Tl₂SrTiS₄ (P2₁2₁2, #18) was studied in r²SCAN+rVV10, where its shear modulus μ equals 9 GPa and its Young's modulus of elasticity equals 26 GPa.
Within r²SCAN, Cu$_{3}$Sn$_{2}$Si$_{3}$P$_{6}$ (I$\bar{4}$3m, no. 217) is found to have a shear modulus μ of 50 GPa and a Young's modulus of elasticity of 126 GPa.
La$_{2}$Lu$_{5}$Pd$_{4}$ (I4/mmm, no. 139) was studied in r²SCAN, where its shear modulus μ equals 30 GPa and its Young's modulus of elasticity equals 77 GPa.
Sr3NdO4 (Pm-3m) was studied in r²SCAN, where its shear modulus μ equals 66 GPa and its Young's modulus of elasticity equals 165 GPa.
Within r²SCAN, KYHf$_{2}$N$_{4}$ (R$\bar{3}$m, no. 166) is found to have a shear modulus μ of 87 GPa and a Young's modulus of elasticity of 218 GPa.
Heusler ScNi$_{2}$Sn was studied in r²SCAN, where its shear modulus μ equals 59 GPa and its Young's modulus of elasticity equals 155 GPa.
PbCoSiO$_{4}$ (P6$_{3}$, no. 173) was studied in r²SCAN+U, where its shear modulus μ equals 27 GPa and its Young's modulus of elasticity equals 69 GPa.
Within r²SCAN, Ta2Nb6O (I4/mmm) is found to have a shear modulus μ of 69 GPa and a Young's modulus of elasticity of 187 GPa.